DFT results

According to SOGGA, orthorhombic Mg3Mo2WRh6 in Cmmm has a cell volume per atom of 14.5 Å^3/atom.

According to WC, D022 TaPd3 in I4/mmm (+3% biaxial strain in the (001) plane) has a calculated E_g of 0.00 eV.

At the HSE06+D3(BJ) level, Ta4Se3S5 in P3m1 (remark: without LO-TO splitting) shows a top zone-centre optical mode of 385 cm-1.

At the GGA-PBEsol level, Zr2NiPb in P21/m shows a density of electronic states g(E) within roughly 0.2 eV on either side of the Fermi level of 1.064 states/eV per atom, a polycrystalline shear modulus in the Voigt-Reuss-Hill approximation of 38.38 GPa, a VRH Young's modulus of 103.7 GPa, an isotropic Poisson ratio (VRH) of 0.350, a speed of sound (longitudinal, polycrystalline) of 4.248 km/s and a v_t (polycrystal) of 2.038 km/s.

According to revTPSS, AuSiP2 in P-4m2 has a density of electronic states g(E) within roughly 0.2 eV on either side of the Fermi level of 0.387 states/eV per atom and an average v_F of 4.317 10⁵ m/s.

At the GGA-PBEsol level, tetragonal TaVSn2 in I4mm (at 1 GPa) shows a lowest zone-center optical phonon frequency (negative if imaginary) of 68.92 cm-1.

At the revTPSS level, In3Sn2PbSb3 in R3 (remark: doubtful: it includes the strain energy of another functional's geometry) shows a ΔH_mix relative to InSnSb (P3m1) and InPbSb (P3m1) of 2.482 meV atom⁻¹.

According to HSE12, RuCuAl4 in R-3m has a calculated E_g of 0.00 eV.